DFT results

compound; system; functional; d_avg(Ta–OH) [Å]; d_avg(Ta–OH₂) [Å]; mean number of hydrogen bonds accepted from the solute by outer-shell water molecules; mean number of HOH···solute hydrogen bonds from the outer waters
aqueous [Ta(OH)4(H2O)2]⁺ ion; oct., spin mult. 1; B3LYP-D4/C-PCM with 12 explicit outer waters; 1.928; 2.216; 7; 2.7